Simulation summary

Crystal; Space group; Method; Result
LiMg2GaTe4; Pc; r2SCAN+rVV10; "density 4.20 g/cc; E_coh per atom 3.15 eV/atom"
As4Ca3CoO14; C2, No. 5; r2SCAN+U; "density 3.89 g/cc; formation energy ΔEcp relative to the most competing phases 16 meV/atom"